Computed values

Task: estimate the r²SCAN result for trigonal Ac1 Ag2 Cs3 F9 (P-3m1).
Answer: sizes of spin moments (with spin-orbit coupling, Ag) 0.31 μB and net spin moment (with spin-orbit coupling) 0.98 μB per formula unit

Q: What does r²SCAN give for rhombohedral Ba3 Ir1 O9 Ru2 (R-3m)?
A: The sizes of spin moments (with spin-orbit coupling, Ru) is 1.06 μB.

Task: estimate the r²SCAN result for hexagonal Gd1 In1 Pd1 Pt1 (P6_3mc).
Answer: sizes of spin moments (with spin-orbit coupling, Gd) 7.07 μB and net spin moment (with spin-orbit coupling) 7.33 μB per formula unit

Q: What does r²SCAN give for monoclinic Na2 Pu1 S4 Sb1 (P2/m)?
A: The sizes of spin moments (with spin-orbit coupling, Pu) is 4.53 μB.

Q: What does r²SCAN give for monoclinic Bi1 O6 Ru1 Sr2 (C2/m)?
A: The sizes of spin moments (with spin-orbit coupling, Ru) is 1.59 μB.

Q: What does r²SCAN give for hexagonal Co1 Ni6 Sn1 (P-6m2)?
A: The sizes of spin moments (with spin-orbit coupling, Co) is 2.18 μB, the sizes of spin moments (with spin-orbit coupling, Ni) is 0.56 μB and the net spin moment (with spin-orbit coupling) is 5.08 μB per formula unit.

Task: estimate the r2SCAN+U result for Ba3CrTa2O9 (C2/m).
Answer: sizes of spin moments (with spin-orbit coupling, Cr) 3.08 μB

Task: estimate the r²SCAN result for tetragonal Au1 Mn1 Ni1 Pd1 (I-4m2).
Answer: sizes of spin moments (with spin-orbit coupling, Mn) 4.06 μB and sizes of spin moments (with spin-orbit coupling, Ni) 0.74 μB

Q: What does r²SCAN give for MgMn2Au8 (C2/m)?
A: The sizes of spin moments (with spin-orbit coupling, Mn) is 4.25 μB.

Q: What does r2SCAN+U+rVV10 give for triclinic Tl2Ni(H2P2O7)2·2H2O (P-1)?
A: The sizes of spin moments (with spin-orbit coupling, Ni) is 1.74 μB and the net spin moment (with spin-orbit coupling) is 2.00 μB per formula unit.

Task: estimate the r2SCAN+rVV10 result for orthorhombic Rb1 Se5 Sr2 U1 (Immm).
Answer: sizes of spin moments (with spin-orbit coupling, U) 1.15 μB

Task: estimate the r2SCAN+U result for rhombohedral Co1 O6 Pb2 Zn1 (R3).
Answer: sizes of spin moments (with spin-orbit coupling, Co) 2.58 μB

Task: estimate the r²SCAN result for K4AuO4 (I4/m).
Answer: sizes of spin moments (with spin-orbit coupling, Au) 0.17 μB, sizes of spin moments (with spin-orbit coupling, O) 0.11 μB and net spin moment (with spin-orbit coupling) 0.71 μB per formula unit

Q: What does r2SCAN+rVV10 give for MnSn2SbSe5 (Cmc21)?
A: The sizes of spin moments (with spin-orbit coupling, Mn) is 3.76 μB.

Task: estimate the r²SCAN result for tetragonal Mg1 Ni1 Pt2 (P4/mmm).
Answer: sizes of spin moments (with spin-orbit coupling, Ni) 0.84 μB

Task: estimate the r2SCAN+rVV10 result for rhombohedral Pa3 Rb4 Se8 U1 (R-3m).
Answer: sizes of spin moments (with spin-orbit coupling, Pa) 1.26 μB and sizes of spin moments (with spin-orbit coupling, U) 2.52 μB

Q: What does r²SCAN give for hexagonal Ir1 Si2 Y6 (P-62m)?
A: The sizes of spin moments (with spin-orbit coupling, Y) is 0.12 μB and the net spin moment (with spin-orbit coupling) is 1.59 μB per formula unit.

Q: What does r²SCAN give for monoclinic Ce1 N4 Pu1 Sr2 (P2/m)?
A: The sizes of spin moments (with spin-orbit coupling, Pu) is 3.50 μB.

Task: estimate the r2SCAN+U result for Ba2FeTeO6 (C2/m).
Answer: sizes of spin moments (with spin-orbit coupling, Fe) 3.39 μB

Task: estimate the r²SCAN result for Hf2TiInN (P4/mmm).
Answer: sizes of spin moments (with spin-orbit coupling, Ti) 0.51 μB

Q: What does r²SCAN give for hexagonal Fe1 Mn3 Ta2 (P6_3/mmc)?
A: The sizes of spin moments (with spin-orbit coupling, Ta) is 0.20 μB, the sizes of spin moments (with spin-orbit coupling, Mn) is 2.24 μB and the sizes of spin moments (with spin-orbit coupling, Fe) is 2.05 μB.

Q: What does r2SCAN+rVV10 give for tetragonal Cs1 O1 Te2 Ti2 (P4/mmm)?
A: The sizes of spin moments (with spin-orbit coupling, Ti) is 0.65 μB.

Task: estimate the r²SCAN result for monoclinic B2 Cs2 Np1 O7 (C2/c).
Answer: sizes of spin moments (with spin-orbit coupling, Np) 0.79 μB and net spin moment (with spin-orbit coupling) 0.95 μB per formula unit

Task: estimate the r²SCAN result for cubic Ba2 Bi1 O6 Pt1 (Fm-3m).
Answer: sizes of spin moments (with spin-orbit coupling, Pt) 0.05 μB and net spin moment (with spin-orbit coupling) 0.14 μB per formula unit

Q: What does r²SCAN give for YUPu2N4 (P2/m)?
A: The sizes of spin moments (with spin-orbit coupling, U) is 0.31 μB and the net spin moment (with spin-orbit coupling) is 9.94 μB per formula unit.

Q: What does r2SCAN+rVV10 give for monoclinic K1 Na1 Pu1 Se3 (P2_1/m)?
A: The sizes of spin moments (with spin-orbit coupling, Pu) is 3.96 μB and the net spin moment (with spin-orbit coupling) is 3.87 μB per formula unit.

Q: What does r²SCAN give for monoclinic Pd2 Pt1 V1 (P2_1/m)?
A: The sizes of spin moments (with spin-orbit coupling, V) is 1.18 μB.

Q: What does r2SCAN+U+rVV10 give for monoclinic Bi1 Cr1 I6 Rb1 (C2)?
A: The sizes of spin moments (with spin-orbit coupling, Cr) is 3.73 μB.

Task: estimate the r2SCAN+rVV10 result for trigonal manganese silicon telluride (P-31c).
Answer: sizes of spin moments (with spin-orbit coupling, Mn) 4.39 μB and net spin moment (with spin-orbit coupling) 5.00 μB per formula unit

Q: What does r²SCAN give for monoclinic Fe1 Hf2 P1 (P2_1/m)?
A: The sizes of spin moments (with spin-orbit coupling, Fe) is 1.87 μB.

Q: What does r2SCAN+rVV10 give for Rb3U3VS8 (R-3m)?
A: The sizes of spin moments (with spin-orbit coupling, U) is 2.05 μB, the sizes of spin moments (with spin-orbit coupling, V) is 2.36 μB and the net spin moment (with spin-orbit coupling) is 9.66 μB per formula unit.

Task: estimate the r2SCAN+U result for rhombohedral Cl6 K1 Na2 Pu1 (R3).
Answer: sizes of spin moments (with spin-orbit coupling, Pu) 4.56 μB and net spin moment (with spin-orbit coupling) 4.85 μB per formula unit